DFT results

| Crystal | Space group | Theory | Result |
|---|---|---|---|
| monoclinic BaGe₂O₇Zr | C2 | r2SCAN meta-GGA | root mean square displacement (RMSD) of Ge along the crystallographic a axis at 298 K 0.065 Å; root mean square displacement (RMSD) of Ge along the crystallographic b axis at 298 K 0.071 Å; rms thermal displacement of Ge atoms parallel to c at 298 K 0.064 Å; root mean square displacement (RMSD) of O along the crystallographic a axis at 298 K 0.096 Å; root mean square displacement (RMSD) of O along the crystallographic b axis at 298 K 0.093 Å; rms thermal displacement of O atoms parallel to c at 298 K 0.096 Å |
| triclinic F₆FeSn₂ | P1̄ | r2SCAN+U+rVV10 | root mean square displacement (RMSD) of F along the crystallographic a axis at 298 K 0.145 Å; root mean square displacement (RMSD) of F along the crystallographic b axis at 298 K 0.134 Å; rms thermal displacement of F atoms parallel to c at 298 K 0.135 Å |
| monoclinic thallium(I) molybdate (Tl₂MoO₄) | C2 | r2SCAN meta-GGA | root mean square displacement (RMSD) of O along the crystallographic a axis at 298 K 0.221 Å; root mean square displacement (RMSD) of O along the crystallographic b axis at 298 K 0.206 Å; rms thermal displacement of O atoms parallel to c at 298 K 0.202 Å |
| monoclinic CdCu₂In₂Se₅ | Cm | r2SCAN+rVV10 | root mean square displacement (RMSD) of Cu along the crystallographic a axis at 298 K 0.145 Å; root mean square displacement (RMSD) of Cu along the crystallographic b axis at 298 K 0.138 Å; rms thermal displacement of Cu atoms parallel to c at 298 K 0.153 Å; root mean square displacement (RMSD) of Cd along the crystallographic a axis at 298 K 0.141 Å; root mean square displacement (RMSD) of Cd along the crystallographic b axis at 298 K 0.147 Å; rms thermal displacement of Cd atoms parallel to c at 298 K 0.143 Å |
| CaHfSi2O7 | C2 | r2SCAN meta-GGA | root mean square displacement (RMSD) of Si along the crystallographic a axis at 298 K 0.060 Å; root mean square displacement (RMSD) of Si along the crystallographic b axis at 298 K 0.065 Å; rms thermal displacement of Si atoms parallel to c at 298 K 0.061 Å; root mean square displacement (RMSD) of O along the crystallographic a axis at 298 K 0.085 Å; root mean square displacement (RMSD) of O along the crystallographic b axis at 298 K 0.084 Å; rms thermal displacement of O atoms parallel to c at 298 K 0.088 Å |
| Mg2InMoO6 | P1 | r2SCAN+U | root mean square displacement (RMSD) of Mo along the crystallographic a axis at 298 K 0.057 Å; root mean square displacement (RMSD) of Mo along the crystallographic b axis at 298 K 0.056 Å; rms thermal displacement of Mo atoms parallel to c at 298 K 0.057 Å; root mean square displacement (RMSD) of O along the crystallographic a axis at 298 K 0.072 Å; root mean square displacement (RMSD) of O along the crystallographic b axis at 298 K 0.074 Å; rms thermal displacement of O atoms parallel to c at 298 K 0.077 Å |
| CuS2F | C2221 | r2SCAN+rVV10 | root mean square displacement (RMSD) of F along the crystallographic a axis at 298 K 0.110 Å; root mean square displacement (RMSD) of F along the crystallographic b axis at 298 K 0.132 Å; rms thermal displacement of F atoms parallel to c at 298 K 0.121 Å |
| wolframite-type manganese(II) molybdate | - | r2SCAN+U | root mean square displacement (RMSD) of O along the crystallographic a axis at 298 K 0.085 Å; root mean square displacement (RMSD) of O along the crystallographic b axis at 298 K 0.087 Å; rms thermal displacement of O atoms parallel to c at 298 K 0.083 Å |
| monoclinic AgAlP₂S₆ | C2 | r2SCAN+rVV10 | root mean square displacement (RMSD) of P along the crystallographic a axis at 298 K 0.081 Å; root mean square displacement (RMSD) of P along the crystallographic b axis at 298 K 0.082 Å; rms thermal displacement of P atoms parallel to c at 298 K 0.106 Å; root mean square displacement (RMSD) of S along the crystallographic a axis at 298 K 0.098 Å; root mean square displacement (RMSD) of S along the crystallographic b axis at 298 K 0.098 Å; rms thermal displacement of S atoms parallel to c at 298 K 0.117 Å |
| Ag2GaBS4 | I-4 | r2SCAN meta-GGA | rms thermal displacement of S atoms parallel to c at 298 K 0.112 Å; root mean square atomic displacement (S, ⊥ c, 298 K) 0.096 Å |
| orthorhombic FeNiO₁₂Ta₄ | Cmmm | r2SCAN+U | root mean square displacement (RMSD) of Ni along the crystallographic a axis at 298 K 0.071 Å; root mean square displacement (RMSD) of Ni along the crystallographic b axis at 298 K 0.071 Å; rms thermal displacement of Ni atoms parallel to c at 298 K 0.063 Å; root mean square displacement (RMSD) of Fe along the crystallographic a axis at 298 K 0.074 Å; root mean square displacement (RMSD) of Fe along the crystallographic b axis at 298 K 0.076 Å; rms thermal displacement of Fe atoms parallel to c at 298 K 0.067 Å |
| orthorhombic B₂BaO₁₃S₃ | Pnma | r2SCAN meta-GGA | root mean square displacement (RMSD) of S along the crystallographic a axis at 298 K 0.090 Å; root mean square displacement (RMSD) of S along the crystallographic b axis at 298 K 0.097 Å; rms thermal displacement of S atoms parallel to c at 298 K 0.077 Å; root mean square displacement (RMSD) of O along the crystallographic a axis at 298 K 0.118 Å; root mean square displacement (RMSD) of O along the crystallographic b axis at 298 K 0.124 Å; rms thermal displacement of O atoms parallel to c at 298 K 0.104 Å |
| rhombohedral BiCaO₃ | R3 | r2SCAN meta-GGA | rms thermal displacement of Ca atoms parallel to c at 298 K 0.090 Å; root mean square atomic displacement (Ca, ⊥ c, 298 K) 0.080 Å; rms thermal displacement of Bi atoms parallel to c at 298 K 0.071 Å; root mean square atomic displacement (Bi, ⊥ c, 298 K) 0.077 Å; rms thermal displacement of O atoms parallel to c at 298 K 0.097 Å; root mean square atomic displacement (O, ⊥ c, 298 K) 0.091 Å |
| orthorhombic AlCa₂MnSe₅ | Cmc2₁ | r2SCAN meta-GGA | root mean square displacement (RMSD) of Ca along the crystallographic a axis at 298 K 0.100 Å; root mean square displacement (RMSD) of Ca along the crystallographic b axis at 298 K 0.132 Å; rms thermal displacement of Ca atoms parallel to c at 298 K 0.133 Å; root mean square displacement (RMSD) of Mn along the crystallographic a axis at 298 K 0.103 Å; root mean square displacement (RMSD) of Mn along the crystallographic b axis at 298 K 0.133 Å; rms thermal displacement of Mn atoms parallel to c at 298 K 0.112 Å |
| MgAl2TeSe3 | P1 | r2SCAN+rVV10 | root mean square displacement (RMSD) of Mg along the crystallographic a axis at 298 K 0.120 Å; root mean square displacement (RMSD) of Mg along the crystallographic b axis at 298 K 0.116 Å; rms thermal displacement of Mg atoms parallel to c at 298 K 0.127 Å; root mean square displacement (RMSD) of Al along the crystallographic a axis at 298 K 0.109 Å; root mean square displacement (RMSD) of Al along the crystallographic b axis at 298 K 0.110 Å; rms thermal displacement of Al atoms parallel to c at 298 K 0.103 Å |
| Mg2FePtO6 | R3 | r2SCAN+U | rms thermal displacement of Mg atoms parallel to c at 298 K 0.075 Å; root mean square atomic displacement (Mg, ⊥ c, 298 K) 0.072 Å; rms thermal displacement of Fe atoms parallel to c at 298 K 0.068 Å; root mean square atomic displacement (Fe, ⊥ c, 298 K) 0.065 Å; rms thermal displacement of Pt atoms parallel to c at 298 K 0.054 Å; root mean square atomic displacement (Pt, ⊥ c, 298 K) 0.050 Å |